Calculated properties

PbZrS3 in Pnma, #62 by r2SCAN → formation energy from the elements -1.4 eV per atom
Li2CeSnCl8 in P-1, #2 by r²SCAN+rVV10 → formation energy from the elements -1.9 eV per atom
K2BeTe2 in Ibam, #72 by r²SCAN+rVV10 → formation energy from the elements -1.0 eV per atom
Y2RuSi in Amm2, #38 by r2SCAN → formation energy from the elements -0.7 eV per atom
HfCuZn in Immm, #71 by r2SCAN → formation energy from the elements -0.2 eV per atom
Pd6PtAu3 in Pbam by r2SCAN → formation energy from the elements 0.0 eV per atom
Ca2GaMoO6 in P21/c, #14 by r²SCAN+U → formation energy from the elements -2.7 eV per atom
CrPtZn2 in Fm-3m, #225 by r2SCAN → formation energy from the elements -0.4 eV per atom